Calculated properties

According to PBE0-D3(BJ), the gas-phase reaction CH2CHI → C2H2 + HI (remark: the same calculation in ωB97M-V missed its lab check on main-group barriers) has an activation enthalpy ΔH‡ at 298 K, one step of 257.8 kJ mol⁻¹ and a single-step activation entropy at 298 K and 1 bar of 23 J/(mol K).

According to PBE0-D3(BJ)//ωB97X-D3(BJ), the gas-phase reaction MoOCl4 + Si(OOH)(OSiH3)3 → MoO(OOSi(OSiH3)3)Cl3 + HCl (second reactant: a molecular model of a hydroperoxide; surface modeled: silica) (remark: not checked against measurements) has a H(TS) − H(separated reactants) at 298 K on the singlet (S = 0) surface of 3.5 kJ mol⁻¹.

According to r²SCAN-D4//PBE0-D3(BJ), the gas-phase reaction P(NEt2)3 + H2O → P(NEt2)2(OH) + HNEt2 (remark: not checked against measurements; the barrier from the reactants' complex may be much higher) has a one-step enthalpic barrier at 298 K, measured from the isolated reactants of 109.0 kJ mol⁻¹.

According to PW6B95-D3(BJ)//ωB97X-D3(BJ), the gas-phase reaction Mo(cyclo[CH2CHCHCHCHCHCH])(CO)2 + Si(OH)(NH2)3 → MoH(cyclo[CH2CHCHCHCHCHCH])(OSi(NH2)3)(CO)2 (second reactant: a molecular model of a silanol on nitride; surface modeled: silicon nitride) (remark: not checked against measurements) has a H(TS) − H(separated reactants) at 298 K on the singlet (S = 0) surface of 7.0 kJ mol⁻¹.

According to PW6B95-D3(BJ)//ωB97X-D3(BJ), the gas-phase reaction Hf(CH3)2Cp2 + Si(OH)(OSiH3)3 → Hf(OSi(OSiH3)3)(CH3)Cp2 + CH4 (second reactant: a molecular model of a lone silanol; surface modeled: silica) (remark: not checked against measurements) has a H(TS) − H(separated reactants) at 298 K on the singlet (S = 0) surface of -8.8 kJ mol⁻¹.

At the PBE0-D3(BJ)//ωB97X-D3(BJ) level, the gas-phase protolysis TiF4 + N2H4 → Ti(NH2NH)F3 + HF (remark: the same calculation in ωB97M-V missed its lab check on activation energies; the saddle lies below the separated products) shows a H(TS) − H(separated reactants) at 298 K on the singlet (S = 0) surface of 28.5 kJ mol⁻¹.

At the PW6B95-D3(BJ)//ωB97X-D3(BJ) level, the bimolecular gas-phase insertion step SiCl2 + SiH2I2 → SiH2ISiCl2I (remark: the same calculation in ωB97M-V missed its lab check on activation energies) shows a H(TS) − H(separated reactants) at 298 K on the singlet (S = 0) surface of 17.4 kJ mol⁻¹.

At the r²SCAN-D4//ωB97X-D3(BJ) level, the gas-phase abstraction Ru(cymene)(tmm) + H → Ru(cyclo[C(CH(CH2)(CH3))CHCHC(CH3)CHCH])(tmm) + H2 (cymene: p-cymene, tmm: trimethylenemethane) (remark: the same calculation in ωB97M-V missed its lab check on activation energies) shows an activation enthalpy at 298 K relative to the separated reactants on the doublet surface of 8.1 kJ mol⁻¹.

According to PW6B95-D3(BJ)//ωB97X-D3(BJ), the gas-phase addition of HCHO to OsO4 to form OsO2(HCOO)(OH) (remark: not checked against measurements) has a H(TS) − H(separated reactants) at 298 K on the singlet (S = 0) surface of 90.5 kJ mol⁻¹.

At the ωB97M-V//ωB97X-D3(BJ) level, the gas-phase protolysis MoH2Cp2 + N2H4 → MoH2(NH2NH)Cp + CpH (remark: this method missed its lab check on activation energies) shows a H(TS) − H(separated reactants) at 298 K on the singlet (S = 0) surface of 159.9 kJ mol⁻¹.

According to ωB97M-V//ωB97X-D3(BJ) (ωB97X-V for some structures), the gas-phase oxidative addition Ru(PhEt) + CH3OH → RuH(CH3O)(PhEt) (PhEt: ethylbenzene) (remark: this method missed its lab check on activation energies) has an activation enthalpy ΔH‡ at 298 K for the triplet pathway from isolated reactants of 35.0 kJ mol⁻¹.

At the PBE0-D3(BJ)//ωB97X-D3(BJ) level, the protonolysis reaction WO2Cl2(g) + N2H4(g) → WO2(NH2NH)Cl(g) + HCl(g) (remark: the same calculation in ωB97M-V missed its lab check on activation energies; the saddle lies below the separated products) shows a H(TS) − H(separated reactants) at 298 K on the singlet (S = 0) surface of 4.0 kJ mol⁻¹.